First-principles data

r²SCAN run on Y3MgN in #167 finished: ratio of absorption cross-section to particle volume for a small sphere suspended in water at wavelengths of 400 to 700 nm = 17 μm²/μm³, ratio of absorption cross-section to particle volume for a small sphere suspended in water at wavelengths of 700 to 1350 nm = 6.9 μm²/μm³